{"formula": "gaseous SiHFBr2", "case": "name: dibromofluorosilane", "xc": "G0W0@ωB97X-D3(BJ)//ωB97X-D3(BJ)", "remark": "not checked against measurements", "binding energy of occupied level 10 counted down from the HOMO, degenerate levels counted once [eV]": 24.6, "binding energy of occupied level 11 counted down from the HOMO, degenerate levels counted once [eV]": 25.2, "binding energy of occupied level 12 counted down from the HOMO, degenerate levels counted once [eV]": 37.9}